Compound  Space group  Method  Result
Ti2CoNiPt2Al2  P-4m2  DFT (r2SCAN)  size of the Co NMR quadrupolar coupling CQ 4.60 MHz; maximum cobalt nuclear quadrupole resonance (NQR) frequency 0.982 MHz
calcium nickel iridium antimonide (Ca2Ni4IrSb3)  P-4m2  DFT (r2SCAN)  size of the Ir NMR quadrupolar coupling CQ 52.9 MHz; maximum iridium nuclear quadrupole resonance (NQR) frequency 26.4 MHz
lanthanum platinum gold arsenide (La2Pt3AuAs4)  P-4m2  DFT (r2SCAN)  size of the Au NMR quadrupolar coupling CQ 66.3 MHz; maximum gold nuclear quadrupole resonance (NQR) frequency 33.1 MHz
copper osmium fluoride (CuOsF6)  P-1  r2SCAN+U  size of the Os NMR quadrupolar coupling CQ 440 MHz; maximum osmium nuclear quadrupole resonance (NQR) frequency 220 MHz
calcium gallium germanide (Ca5Ga2Ge)  I4/mcm  DFT (r2SCAN)  size of the Ge NMR quadrupolar coupling CQ 0.363 MHz; maximum germanium nuclear quadrupole resonance (NQR) frequency 0.060 MHz
strontium palladium platinum silicide (Sr2PdPt4Si3)  P-4m2  DFT (r2SCAN)  size of the Pd NMR quadrupolar coupling CQ 5.12 MHz; maximum palladium nuclear quadrupole resonance (NQR) frequency 1.54 MHz
rubidium gold bromide (RbAuBr4)  P21/c  r2SCAN+rVV10  size of the Au NMR quadrupolar coupling CQ 66.3 MHz; maximum gold nuclear quadrupole resonance (NQR) frequency 35.0 MHz
L10 MnIr  P4/mmm  DFT (r2SCAN)  size of the Ir NMR quadrupolar coupling CQ 247 MHz; maximum iridium nuclear quadrupole resonance (NQR) frequency 123 MHz